Computed values

crystal, symmetry, case, method, result
Br3 Cl1 Li8 O2, Amm2, -, DFT (LDA), ΔE_mix vs. I4/mmm Li4OBr2 and I4/mmm Li4OCl2 3.678 meV atom⁻¹
TiRu5Si4, P4/mmm, "Bi substituting for Si (site 2 of 2), 1 in 16", PET-MAD-S 1.6 (machine-learned potential), substitution energy 4.17 eV
ScAgP2Se6, P-31c, "sheet, 1 layer", TASK, ionization potential (IP) 5.93 eV
Mg2 S7 Se1 Zn6, Cm, "neutral vacant Mg site (site 1 of 2), 32 atoms per supercell, pure elements as reference", DFT-r2SCAN, ΔEf 5.94 eV
Ga15Al9Se12PS11, P31m, -, HSE06+D3(BJ), calculated largest energy gap near the Fermi level 0.790 eV; calculated occupied-unoccupied gap 0.097 eV; largest on-site spin moment 0.235 μ_B
SiO2, C2, "Sb substituting for Si (site 4 of 4), 12.5% Sb", DFT-r2SCAN, total spin magnetic moment of the cell 1 μ_B; largest on-site spin moment 0.225 μ_B
Au1 Cu1 Pt2(10-10) surface, R-3m, 8.0 Å thick layer, DFT-r2SCAN, work function 5.26 eV
Cr2 W1, -, "(10-10)-oriented film, around 8 Å in thickness", SOGGA, calculated band gap 0.00 eV
Pt1 Sr3, P312, "Ag substituting for Pt, on 1 of 6 sublattice sites", DFT-r2SCAN, DOS within ~0.4 eV of EF 0.658 states/eV per atom
AgAl3As2Se2, P-4m2, -, r2SCAN+rVV10, enthalpy of formation -0.64 eV per atom
Fe1 La1 Ru1 Si2(100) surface, I-4m2, 6.2 Å thick layer, DFT-PBEsol, DOS within ~0.2 eV of EF 0.750 states/eV per atom; spin polarization near EF -17.52 %; largest on-site spin moment 2.057 μ_B
Hg1 Mg1 S2, Pna21, -, DFT-PBEsol, enthalpy of formation -0.81 eV per atom